Relaxed structures from a DFT study of In on As's site in InGaAs2 (P-4m2)

They can include metastable forms and reference structures, such as a clean host or a free molecule. Learned potentials proposed many of the starting structures, and made any amorphous part.

A periodic cell (As127Ga64In65, charge +1, net moment 3 μB), relaxed in r2SCAN:
256
Lattice="-16.6121 0 11.8449 16.6121 0 11.8449 0 16.6121 -11.8449" pbc="T T T"
As 0.01 14.502 -10.212
Ga -2.078 14.533 -8.862
Ga 2.098 14.524 -8.859
In 0.002 8.318 -5.929
In -4.157 12.46 -5.917
In 0.002 12.46 -5.917
In 4.16 12.455 -5.913
As 0.002 6.241 -4.326
As -4.155 10.385 -4.32
As 0 10.385 -4.32
As 4.154 10.379 -4.319
As -8.307 14.535 -4.321
As -4.155 14.536 -4.32
As 0 14.537 -4.321
As 4.153 14.535 -4.322
As 8.302 14.535 -4.326
Ga 2.079 6.24 -2.964
Ga -2.078 6.298 -2.975
Ga -6.232 10.385 -2.959
Ga -2.077 10.405 -2.962
Ga 2.077 10.385 -2.959
Ga 6.229 10.381 -2.959
Ga -10.382 14.533 -2.959
Ga -6.231 14.536 -2.959
Ga -2.077 14.541 -2.961
Ga 2.077 14.536 -2.959
Ga 6.228 14.533 -2.959
As -2.077 8.342 -1.591
As 2.077 8.309 -1.598
As -6.231 12.46 -1.598
As -2.077 12.471 -1.596
As 2.077 12.46 -1.598
As 6.227 12.458 -1.598
In 0.012 4.164 -0.001
In 4.158 4.156 0.003
In -4.158 8.309 0.001
In 0.003 8.309 0.001
In 4.154 8.305 -0.001
In 8.303 8.307 -0.001
In 12.446 12.448 -0.002
In -12.453 12.456 0.003
In -8.306 12.459 0.001
In -4.155 12.459 -0.001
In 0.001 12.459 -0.001
In 4.151 12.459 0
In 8.3 12.456 0.003
In 0.099 0.001 0.108
As -4.165 2.11 1.632
As 0.01 2.111 1.633
As 4.155 2.079 1.601
As -8.308 6.231 1.6
As -4.156 6.234 1.603
As 0.001 6.235 1.602
As 4.154 6.231 1.6
As 8.301 6.231 1.595
As -12.458 10.381 1.599
As -8.311 10.381 1.595
As -4.156 10.384 1.598
As 0.002 10.384 1.598
As 4.157 10.381 1.595
As 8.304 10.381 1.599
As 12.457 10.378 1.602
As -12.457 14.533 1.601
As -8.306 14.536 1.598
As -4.155 14.536 1.597
As 0.001 14.535 1.597
As 4.152 14.536 1.598
As 8.302 14.532 1.6
As 12.448 14.502 1.632
Ga -6.253 2.087 2.986
Ga -2.078 2.079 2.983
Ga 2.098 2.089 2.986
Ga 6.234 2.077 2.964
Ga -10.384 6.23 2.963
Ga -6.235 6.231 2.963
Ga -2.077 6.228 2.961
Ga 2.08 6.232 2.963
Ga 6.229 6.23 2.963
Ga 10.376 6.238 2.952
Ga -14.532 10.381 2.962
Ga -10.383 10.381 2.963
Ga -6.236 10.375 2.953
Ga -2.077 10.374 2.954
Ga 2.082 10.375 2.952
Ga 6.229 10.381 2.962
Ga 10.377 10.381 2.961
Ga 14.535 10.385 2.961
Ga -10.378 14.535 2.964
Ga -6.23 14.538 2.958
Ga -2.077 14.533 2.952
Ga 2.076 14.538 2.958
Ga 6.224 14.535 2.964
Ga 10.359 14.524 2.985
As -2.077 0 4.333
As 2.079 0 4.328
As -6.238 4.164 4.337
As -2.077 4.158 4.334
As 2.083 4.165 4.337
As 6.227 4.153 4.324
As -10.383 8.306 4.325
As -6.235 8.306 4.323
As -2.077 8.304 4.323
As 2.08 8.306 4.323
As 6.229 8.306 4.324
As 10.378 8.307 4.323
As -14.529 12.448 4.337
As 10.375 12.447 4.337
As -10.385 12.458 4.324
As -6.247 12.454 4.309
As -2.077 12.455 4.314
As 2.094 12.454 4.308
As 6.231 12.458 4.324
As 14.535 12.454 4.334
In -8.311 0 5.928
In -4.158 -0.001 5.928
In 0.004 0 5.928
In 4.157 0 5.928
In 8.305 0 5.922
In -12.456 4.155 5.924
In -8.315 4.156 5.932
In -4.157 4.151 5.927
In 0.003 4.152 5.928
In 4.16 4.157 5.932
In 8.302 4.156 5.923
In 12.445 4.191 5.888
In -12.458 8.306 5.923
In -8.309 8.305 5.923
In -4.157 8.294 5.916
In 0.003 8.295 5.916
In 4.155 8.305 5.923
In 8.303 8.307 5.923
In 12.455 8.318 5.916
In -4.167 12.421 5.888
In 0.013 12.421 5.887
In -8.31 12.457 5.923
In 4.156 12.457 5.924
In 8.298 12.455 5.932
As -12.457 2.077 7.52
As -8.307 2.076 7.524
As -4.154 2.075 7.524
As 0 2.076 7.524
As 4.153 2.077 7.524
As 8.302 2.077 7.519
As 12.436 2.102 7.49
As -12.459 6.231 7.521
As -8.309 6.233 7.526
As -4.155 6.226 7.524
As 0.001 6.227 7.525
As 4.155 6.233 7.526
As 8.304 6.231 7.521
As 12.456 6.241 7.518
As -8.309 10.381 7.521
As -4.157 10.371 7.518
As 0.003 10.372 7.518
As 4.155 10.381 7.521
As 8.304 10.378 7.526
As -4.175 14.51 7.491
As 0.022 14.509 7.49
As 4.155 14.535 7.52
Ga 14.534 2.297 8.773
Ga -2.076 14.315 8.774
Ga -14.529 2.094 8.884
Ga -10.382 2.079 8.886
Ga -6.231 2.076 8.886
Ga -2.077 2.071 8.884
Ga 2.077 2.077 8.886
Ga 6.228 2.078 8.886
Ga 10.373 2.094 8.883
Ga -10.384 6.23 8.886
Ga -6.232 6.227 8.885
Ga -2.077 6.206 8.881
Ga 2.078 6.228 8.886
Ga 6.23 6.231 8.886
Ga 10.378 6.239 8.882
Ga -2.077 10.314 8.869
Ga -6.234 10.373 8.881
Ga 2.08 10.374 8.881
Ga 6.229 10.381 8.886
Ga -6.239 14.519 8.883
Ga 2.084 14.519 8.884
As -10.382 0 10.244
As -6.231 0 10.247
As -2.077 0 10.248
As 2.077 0 10.246
As 6.227 0 10.244
As 10.374 0 10.233
As -2.077 4.141 10.249
As -14.53 4.162 10.246
As -10.382 4.154 10.247
As -6.231 4.152 10.247
As 2.077 4.153 10.247
As 6.228 4.153 10.247
As 10.375 4.162 10.247
As -10.384 8.306 10.246
As -6.232 8.303 10.247
As 2.078 8.304 10.247
As 6.229 8.306 10.247
As 10.38 8.309 10.248
As -6.237 12.451 10.245
As 2.083 12.451 10.246
As 6.23 12.458 10.247
As 14.535 4.241 10.256
As -2.077 8.269 10.252
As -2.077 12.371 10.255
In -8.306 0 11.847
In -4.155 0 11.844
In 0.001 0 11.844
In 4.152 0 11.847
In -8.306 4.153 11.845
In -4.156 4.152 11.844
In 0.001 4.153 11.843
In 4.152 4.153 11.846
In 8.299 4.156 11.849
In 12.446 4.164 11.843
In -4.158 8.303 11.845
In 0.003 8.304 11.845
In 4.155 8.307 11.844
In 8.303 8.305 11.844
In 0.012 12.448 11.843
In -12.448 0 11.854
In 8.294 0 11.853
In 12.36 0 11.951
As -8.306 2.076 13.443
As -4.155 2.077 13.442
As 0.001 2.077 13.442
As 4.152 2.076 13.443
As 8.302 2.079 13.446
As -4.156 6.229 13.442
As 0.002 6.229 13.442
As 4.157 6.231 13.44
As 0.001 10.378 13.447
Ga -6.23 2.075 14.803
Ga -2.077 2.08 14.797
Ga 2.075 2.075 14.803
Ga 6.224 2.076 14.809
Ga -2.077 6.238 14.798
Ga 2.081 6.238 14.797
As -10.384 0 16.169
As -6.231 0 16.17
As -2.077 0 16.157
As 2.077 0 16.17
As 6.229 -0.001 16.169
As 10.379 -0.001 16.173
As -6.248 4.159 16.153
As -2.077 4.158 16.159
As 2.093 4.159 16.153
As 6.23 4.153 16.169
As -2.077 8.309 16.168
As 2.08 8.307 16.167
In 0.012 4.191 17.733
In -4.145 -0.001 17.756
In -0.009 0 17.756
In 4.153 0 17.768
As 0.021 2.103 19.335
In -2.076 0 21.996
As 2.084 0 22.078

A periodic cell (As127Ga64In65, charge +1, net moment 3 μB), relaxed in HSE06:
256
Lattice="-16.6389 0 11.8529 16.6389 0 11.8529 0 16.6389 -11.8529" pbc="T T T"
As 0.01 14.522 -10.222
Ga 2.103 14.546 -8.863
Ga -2.08 14.557 -8.866
In 0.003 8.332 -5.934
In -4.164 12.481 -5.921
In 0.003 12.481 -5.921
In 4.168 12.475 -5.917
As 0.002 6.252 -4.335
As -4.162 10.403 -4.329
As 0.001 10.402 -4.329
As 4.161 10.396 -4.327
As -8.321 14.559 -4.329
As -4.162 14.56 -4.329
As 0.001 14.56 -4.329
As 4.16 14.559 -4.329
As 8.317 14.558 -4.333
Ga 2.083 6.25 -2.967
Ga -2.08 6.311 -2.978
Ga -6.242 10.402 -2.962
Ga -2.081 10.423 -2.966
Ga 2.081 10.402 -2.962
Ga 6.24 10.398 -2.961
Ga -10.399 14.557 -2.961
Ga -6.242 14.559 -2.961
Ga -2.081 14.565 -2.964
Ga 2.08 14.559 -2.961
Ga 6.238 14.557 -2.961
As 2.081 8.322 -1.595
As -2.081 8.358 -1.588
As -6.241 12.48 -1.595
As -2.081 12.492 -1.593
As 2.08 12.48 -1.595
As 6.238 12.479 -1.595
In 0.014 4.172 -0.001
In 4.166 4.163 0.004
In -4.165 8.323 0
In 0.004 8.323 0
In 4.161 8.318 -0.002
In 8.316 8.321 -0.001
In -12.472 12.477 0.004
In -8.319 12.479 0
In -4.162 12.48 -0.002
In 0.001 12.48 -0.002
In 4.158 12.479 0
In 8.312 12.477 0.004
In 12.464 12.467 -0.001
In 0.123 0 0.123
As -4.171 2.117 1.631
As 0.01 2.117 1.631
As 4.163 2.082 1.598
As -8.321 6.241 1.596
As -4.162 6.245 1.598
As 0.001 6.245 1.598
As 4.16 6.241 1.596
As 8.314 6.242 1.59
As -12.478 10.398 1.596
As -8.325 10.398 1.59
As -4.163 10.401 1.593
As 0.002 10.401 1.593
As 4.164 10.398 1.59
As 8.317 10.398 1.596
As 12.477 10.394 1.598
As 12.468 14.522 1.631
As -12.476 14.557 1.598
As -8.319 14.56 1.594
As -4.162 14.559 1.593
As 0.001 14.559 1.593
As 4.158 14.56 1.594
As 8.315 14.557 1.598
Ga -6.264 2.093 2.99
Ga -2.08 2.082 2.987
Ga 2.103 2.093 2.99
Ga 6.245 2.08 2.967
Ga -10.4 6.241 2.964
Ga -6.245 6.242 2.964
Ga -2.081 6.238 2.962
Ga 2.084 6.242 2.964
Ga 6.239 6.241 2.964
Ga 10.393 6.248 2.953
Ga -14.555 10.397 2.964
Ga -10.4 10.398 2.964
Ga -6.246 10.392 2.953
Ga -2.081 10.391 2.954
Ga 2.085 10.392 2.953
Ga 6.238 10.398 2.964
Ga 10.394 10.397 2.964
Ga 14.558 10.401 2.962
Ga 10.375 14.547 2.99
Ga -10.394 14.559 2.967
Ga -6.239 14.561 2.96
Ga -2.081 14.554 2.953
Ga 2.078 14.561 2.96
Ga 6.233 14.559 2.967
As -2.08 0 4.342
As 2.083 0 4.337
As -6.248 4.172 4.345
As -2.081 4.166 4.341
As 2.087 4.172 4.345
As 6.238 4.161 4.332
As -10.4 8.32 4.331
As -6.244 8.32 4.33
As -2.081 8.317 4.33
As 2.083 8.319 4.33
As 6.239 8.32 4.331
As 10.394 8.32 4.33
As -14.552 12.467 4.345
As -10.401 12.478 4.332
As -6.258 12.474 4.315
As -2.081 12.474 4.321
As 2.097 12.474 4.315
As 6.24 12.478 4.332
As 10.391 12.467 4.345
As 14.558 12.474 4.341
In -8.326 0 5.932
In -4.166 0 5.932
In 0.005 0 5.933
In 4.165 0 5.932
In 8.32 0 5.927
In -12.476 4.163 5.927
In -8.328 4.164 5.936
In -4.164 4.158 5.932
In 0.003 4.158 5.932
In 4.168 4.164 5.936
In 8.315 4.163 5.927
In 12.465 4.199 5.89
In -12.477 8.321 5.926
In -8.322 8.318 5.926
In -4.164 8.307 5.919
In 0.002 8.307 5.919
In 4.161 8.318 5.926
In 8.316 8.321 5.926
In 12.475 8.332 5.919
In -4.174 12.44 5.89
In 0.013 12.44 5.89
In -8.323 12.476 5.927
In 4.162 12.476 5.927
In 8.31 12.475 5.936
As -12.478 2.081 7.52
As -8.321 2.081 7.524
As -4.161 2.079 7.524
As 0.001 2.079 7.524
As 4.16 2.08 7.524
As 8.317 2.081 7.52
As 12.453 2.105 7.488
As -12.478 6.241 7.521
As -8.322 6.244 7.526
As -4.162 6.237 7.524
As 0 6.237 7.524
As 4.161 6.243 7.526
As 8.317 6.241 7.521
As 12.476 6.252 7.518
As -8.322 10.398 7.521
As -4.163 10.387 7.518
As 0.002 10.387 7.518
As 4.161 10.398 7.521
As 8.317 10.396 7.526
As -4.186 14.534 7.488
As 0.025 14.534 7.488
As 4.161 14.558 7.52
Ga 14.558 2.329 8.757
Ga -2.081 14.31 8.757
Ga -14.55 2.098 8.892
Ga -10.399 2.082 8.892
Ga -6.241 2.08 8.891
Ga -2.08 2.074 8.889
Ga 2.08 2.08 8.892
Ga 6.238 2.082 8.892
Ga 10.389 2.099 8.892
Ga -10.4 6.241 8.892
Ga -6.242 6.237 8.891
Ga -2.081 6.216 8.887
Ga 2.081 6.237 8.891
Ga 6.24 6.241 8.892
Ga 10.395 6.25 8.886
Ga -2.081 10.328 8.875
Ga -6.244 10.389 8.886
Ga 2.083 10.389 8.886
Ga 6.238 10.398 8.892
Ga -6.25 14.541 8.892
Ga 2.089 14.54 8.892
As 10.387 0 10.245
As -10.397 0 10.255
As -6.241 0 10.258
As -2.081 0 10.259
As 2.08 0 10.258
As 6.236 0 10.255
As -2.081 4.147 10.26
As -14.552 4.17 10.258
As -10.399 4.16 10.258
As -6.241 4.159 10.258
As 2.08 4.159 10.258
As 6.238 4.16 10.258
As 10.391 4.17 10.258
As 14.558 4.252 10.27
As -10.4 8.32 10.258
As -6.242 8.317 10.258
As -2.081 8.281 10.265
As 2.081 8.317 10.258
As 6.239 8.32 10.258
As 10.397 8.322 10.258
As -2.081 12.387 10.271
As -6.248 12.469 10.258
As 2.087 12.469 10.258
As 6.24 12.479 10.258
In -12.465 0 11.862
In -8.318 0 11.854
In -4.161 0 11.851
In 0 0 11.851
In 4.157 0 11.854
In 8.304 0 11.862
In -8.319 4.16 11.853
In -4.162 4.159 11.851
In 0.001 4.159 11.851
In 4.158 4.16 11.853
In 8.312 4.163 11.857
In 12.464 4.172 11.852
In -4.165 8.316 11.853
In 0.004 8.316 11.853
In 4.161 8.321 11.851
In 8.316 8.318 11.851
In 0.014 12.467 11.852
In 12.355 0 11.976
As -8.319 2.079 13.447
As -4.162 2.08 13.446
As 0.001 2.08 13.446
As 4.158 2.079 13.447
As -4.163 6.238 13.446
As 0.002 6.238 13.446
As 4.164 6.241 13.443
As 8.315 2.083 13.451
As 0.001 10.394 13.451
Ga -6.239 2.078 14.813
Ga -2.08 2.084 14.806
Ga 2.078 2.078 14.813
Ga 6.233 2.08 14.82
Ga -2.08 6.248 14.807
Ga 2.085 6.247 14.806
As -10.398 0 16.186
As -6.24 0 16.186
As -2.08 0 16.171
As 2.079 0 16.186
As 6.237 0 16.186
As 10.395 0 16.19
As -6.258 4.165 16.168
As -2.08 4.165 16.174
As 2.097 4.165 16.168
As 6.24 4.161 16.184
As -2.08 8.322 16.183
As 2.083 8.32 16.183
In 0.013 4.199 17.743
In -4.15 0 17.766
In -0.011 0 17.766
In 4.158 0 17.78
As 0.025 2.105 19.341
In -2.08 0 22.018
As 2.091 0 22.097

A periodic cell (As127Ga64In65, charge +1, net moment 1 μB), relaxed in HSE06:
256
Lattice="-16.6389 0 11.8529 16.6389 0 11.8529 0 16.6389 -11.8529" pbc="T T T"
As 0.009 14.558 -10.263
Ga 2.05 14.541 -8.854
Ga -2.082 14.563 -8.891
In -4.165 12.483 -5.927
In -0.015 12.477 -5.913
In 4.15 12.48 -5.907
As -8.328 14.508 -4.379
As -0.001 6.237 -4.335
As -4.16 10.401 -4.335
As -0.003 10.395 -4.327
As 4.156 10.402 -4.324
As -4.181 14.565 -4.326
As -0.014 14.561 -4.324
As 4.153 14.562 -4.319
As 8.325 14.562 -4.319
Ga -2.078 6.24 -2.964
Ga -2.083 10.398 -2.964
Ga 2.076 10.401 -2.96
Ga 6.239 10.44 -2.961
Ga -6.281 14.523 -2.986
Ga -2.101 14.557 -2.961
Ga 2.068 14.561 -2.956
Ga 6.239 14.571 -2.956
Ga 10.411 14.561 -2.956
As -2.08 8.319 -1.599
As 2.076 8.321 -1.595
As -6.239 12.465 -1.6
As -2.084 12.479 -1.596
As 2.074 12.48 -1.593
As 6.239 12.503 -1.589
In -4.156 4.16 0
In 0 4.165 -0.002
In 4.158 4.204 -0.019
In -4.156 8.323 -0.004
In -0.005 8.316 -0.004
In 4.155 8.328 -0.003
In 8.323 8.328 -0.003
In -8.319 12.433 -0.021
In -4.16 12.474 -0.002
In -0.004 12.479 0
In 4.155 12.482 -0.001
In 8.323 12.482 -0.001
As -4.155 2.078 1.593
As 0.009 2.08 1.59
As -8.315 6.237 1.591
As -4.152 6.244 1.586
As -0.003 6.239 1.595
As 4.156 6.253 1.604
As 8.322 6.254 1.605
As -12.483 10.386 1.604
As -8.317 10.386 1.605
As -4.158 10.4 1.595
As -0.009 10.395 1.587
As 4.154 10.402 1.591
As 8.324 10.402 1.591
As 12.488 10.395 1.586
As -4.171 14.558 1.59
As -0.006 14.561 1.593
As 4.156 14.561 1.593
As 8.322 14.561 1.593
As 12.484 14.561 1.592
As 4.166 2.166 1.652
As -12.473 14.473 1.652
As -8.33 14.472 1.651
Ga -6.23 6.248 2.948
Ga 2.069 10.391 2.948
Ga 6.239 10.392 2.949
Ga 10.409 10.391 2.948
Ga -2.082 2.076 2.962
Ga 2.05 2.098 2.999
Ga 6.237 2.101 3.028
Ga -2.081 6.239 2.964
Ga 2.072 6.244 2.965
Ga 6.239 6.246 2.967
Ga 10.406 6.244 2.964
Ga -10.4 10.393 2.967
Ga -6.233 10.395 2.964
Ga -2.079 10.4 2.965
Ga 14.558 10.4 2.964
Ga -10.402 14.538 3.028
Ga -6.212 14.541 2.998
Ga -2.079 14.563 2.962
Ga 2.079 14.563 2.96
Ga 6.239 14.558 2.955
Ga 10.399 14.563 2.96
As -2.082 0 4.333
As 2.078 0 4.338
As -6.222 4.169 4.306
As -2.081 4.155 4.331
As -10.4 8.319 4.33
As -6.233 8.32 4.328
As -2.08 8.319 4.33
As 2.072 8.319 4.328
As 6.239 8.32 4.33
As 10.406 8.319 4.328
As -2.08 12.484 4.331
As 2.062 12.47 4.307
As 6.239 12.469 4.31
As 10.417 12.47 4.306
As 14.558 12.484 4.331
As 2.071 4.174 4.352
As 6.239 4.182 4.365
As -14.568 12.465 4.352
As -10.4 12.457 4.365
As -6.233 12.465 4.351
In -4.17 0 5.924
In -0.009 0 5.934
In 4.15 0 5.944
In 8.327 0 5.944
In -8.307 4.202 5.88
In -4.165 4.156 5.926
In -0.015 4.162 5.94
In 4.15 4.159 5.946
In 8.328 4.159 5.946
In 12.493 4.162 5.94
In -12.486 8.335 5.917
In -8.314 8.336 5.917
In -4.157 8.319 5.925
In -0.004 8.32 5.926
In 4.153 8.304 5.917
In 8.325 8.303 5.916
In 12.482 8.32 5.925
In 16.635 8.319 5.926
In 4.147 12.438 5.881
In 8.332 12.437 5.88
In -8.311 12.48 5.946
In -4.146 12.477 5.94
In 0.005 12.484 5.926
As -12.47 2.129 7.477
As -8.328 2.13 7.474
As -4.181 2.074 7.527
As -0.014 2.078 7.529
As 4.153 2.077 7.534
As 8.325 2.077 7.534
As 12.492 2.077 7.529
As -4.16 6.238 7.518
As -0.003 6.244 7.525
As 4.156 6.237 7.529
As 8.322 6.237 7.529
As 12.481 6.244 7.525
As -12.482 6.259 7.508
As -8.318 6.259 7.507
As -8.317 10.402 7.529
As -4.158 10.395 7.525
As -0.001 10.401 7.518
As 4.157 10.38 7.507
As 8.321 10.38 7.507
As 4.169 14.51 7.477
As -4.147 14.562 7.529
As 0.021 14.565 7.528
Ga -14.518 2.113 8.869
Ga -6.281 2.116 8.867
Ga -2.101 2.082 8.892
Ga 2.068 2.078 8.897
Ga 6.239 2.068 8.897
Ga 10.411 2.078 8.897
Ga -10.397 2.313 8.865
Ga -2.083 6.24 8.889
Ga 2.076 6.238 8.893
Ga 6.239 6.2 8.892
Ga 10.402 6.237 8.893
Ga -14.558 6.253 8.878
Ga -10.4 6.35 8.867
Ga -6.242 6.254 8.878
Ga 6.239 10.289 8.867
Ga -6.237 10.402 8.893
Ga -2.077 10.399 8.889
Ga 2.081 10.386 8.878
Ga 10.397 10.385 8.878
Ga 6.242 14.326 8.865
Ga 2.121 14.526 8.869
Ga -2.06 14.558 8.892
In -10.406 0 10.022
As -6.381 0 10.229
As -2.139 0 10.26
As 2.053 0 10.264
As 6.239 0 10.267
As 10.425 0 10.264
As 6.239 4.137 10.264
As -14.561 4.173 10.253
As -6.239 4.174 10.253
As -2.084 4.16 10.257
As 2.074 4.159 10.26
As 10.404 4.159 10.259
As 14.562 4.16 10.257
As -10.4 4.319 10.253
As -6.237 8.321 10.258
As -2.08 8.32 10.253
As 2.076 8.318 10.258
As 6.239 8.256 10.264
As 10.402 8.318 10.258
As -10.4 8.383 10.264
As 6.239 12.32 10.253
As -6.235 12.48 10.259
As -2.077 12.479 10.257
As 2.078 12.466 10.253
In -16.561 0 11.849
In -4.238 0 11.848
In -8.319 4.206 11.832
In -4.156 8.316 11.849
In -0.005 8.323 11.849
In 4.158 12.435 11.834
In -0.039 0 11.852
In 4.146 0 11.852
In 8.332 0 11.852
In 12.517 0 11.852
In -4.16 4.165 11.851
In -0.004 4.16 11.853
In 4.155 4.157 11.852
In 8.323 4.157 11.852
In 4.155 8.311 11.85
In 8.323 8.311 11.85
In -4.156 12.479 11.853
In 0 12.474 11.851
In -12.555 0 12.11
In -8.228 0 12.116
As -4.171 2.081 13.443
As -0.006 2.078 13.446
As 4.156 2.078 13.446
As 8.322 2.078 13.446
As -4.158 6.239 13.448
As -0.009 6.244 13.44
As 4.154 6.237 13.444
As -0.003 10.4 13.448
As -8.33 2.168 13.504
Ga -2.079 2.076 14.815
Ga 2.079 2.076 14.813
Ga 6.239 2.082 14.808
Ga 10.399 2.076 14.813
Ga -2.079 6.239 14.817
Ga 2.07 6.248 14.801
Ga 6.239 6.247 14.802
Ga 2.072 10.395 14.818
Ga -6.212 2.098 14.851
As -10.4 0 16.207
As -6.24 0 16.19
As -2.079 0 16.186
As 2.089 0 16.189
As 6.239 0 16.175
As 10.389 0 16.189
As -6.233 4.174 16.204
As -2.08 4.155 16.184
As 2.062 4.169 16.16
As 6.239 4.17 16.163
As -2.08 8.319 16.183
As 2.072 8.32 16.181
In 4.147 4.2 17.734
In -4.152 0 17.786
In 0.009 0 17.777
In 4.176 0 17.785
In 8.302 0 17.785
In 0.005 4.155 17.779
As 0.021 2.074 19.381
Ga -2.06 2.081 20.745
As -2.022 0 22.113
As 2.221 0 22.086
